Simulation summary

crystal & space group & case & functional & remark & result \\
\hline
SnGeTe$_3$ & P$\bar{3}$1m, No. 162 & (0001)-plane biaxial strain: -1% & HSE06 hybrid DFT & - & density of states within about 0.2 eV of the Fermi level 0.296 states/eV per atom \\
Mn$_2$Ir & Fd$\bar{3}$m, No. 227 & - & optB88-vdW & - & net moment 0.57 μB per atom \\
Tl$_2$SnF$_2$Cl$_4$ & C2/m, No. 12 & - & vdW-DF-cx & - & mean electron mass 0.83 electron masses \\
CuGa$_4$AlTe$_8$ & P$\bar{4}$2m, No. 111 & - & PET-OMat-S (machine-learned potential) & - & energy of formation -0.33 eV per atom \\
La$_2$Rh$_3$Zn & R$\bar{3}$m, No. 166 & - & r²SCAN+D3(BJ)-ATM & - & energy of formation -0.75 eV per atom \\
TaVCo$_2$ & P2$_1$/m, No. 11 & - & DFT (PBEsol) & - & density of states within about 0.2 eV of the Fermi level 0.759 states/eV per atom \\
Ru$_6$Pt$_6$CuNi$_3$ & Fmm2, No. 42 & - & r²SCAN+rVV10 & - & volume 13.4 Å³ per atom \\
CsCl-type IrAl & - & uniaxial ε_[001] = +1.5%, ε$_⊥$ = 0 & PET-OMAD-S (machine-learned potential) & - & energy relative to the unstrained cell 3.087 meV/atom; uniaxial stress, positive in tension 4.809 GPa \\
NbWMo2 & Fm-3m & on the lattice of NbWCr2 & HISS & - & density of states within about 0.2 eV of the Fermi level 0.344 states/eV per atom \\
ordered In$_{0.5}$Ga$_{0.5}$As$_{0.25}$Sb$_{0.75}$ & R$\bar{3}$m, No. 166 & - & r²SCAN+D3(BJ)-ATM & doubtful & density of states within about 0.2 eV of the Fermi level 0.537 states/eV per atom \\
InGeBi & Cm & - & PBEsol+D3(BJ) & - & computed band gap 0.00 eV \\
Fe$_4$CoBi$_4$ & I4/m, No. 87 & lattice fixed to that of Fe$_4$CoSb$_4$ & r2SCAN meta-GGA & - & density of states within about 0.2 eV of the Fermi level 0.431 states/eV per atom; spin polarisation near the Fermi level -1.83 %; largest spin moment on one atom 2.778 μB \\